First-principles data

B2GP-PLYP-D3(BJ)//ωB97X-D3(BJ) predicts that the gas-phase ion-pair formation e⁻ + GeH3(OtBu) → GeH3⁻ + OtBu⁺ (rearranged) + e⁻ (remark: not checked against measurements) has a thermochemical reaction threshold ΔE(0 K) of 8.11 eV. r2SCAN+rVV10 predicts that the reaction HfCl4 → HfCl3* + Cl* at a full inhibitor layer of pyrrole (bound by pyrrole → C4H4N* + ½ H2; 4.7 per nm²) on W (110), bare (1.48 nm² of surface per supercell) has a d(Hf–Cl) of the reacting pair at the TS of 3.11 Å and a d(Cl–W) of the reacting pair at the TS of 2.46 Å. PBEsol (partly with r2SCAN force constants) + T-matrix and Boltzmann transport gives interstitial H in beta-Si3N4 [P63/m] (charge -1, no free-carrier scattering, 1e20 defects/cm³, averaged over directions) (remark: the same calculation in r2SCAN missed its lab check on dopants that give free carriers; the defect's scattering is probably a little low; this method makes the pure crystal's conductivity far too high; a defect's relative effect may be much too large) a loss of lattice thermal conductivity (LTC) at 300 K of 31 %. rev-vdW-DF2 on r2SCAN+rVV10 geometries gives the reaction Si-O + NH3 → Si-NH2 + H-O of one molecule with one Si-O bond in amorphous SiOC (9 at.% C, no H, modeled as Si42C10O64) (lowest identified by screening such bonds) (remark: barely checked against measurements; the glass is a bond-switching model; probably about 0.2 eV too low, to judge by coupled cluster on molecules) a reaction barrier measured from the free molecule and the empty glass of -0.25 eV.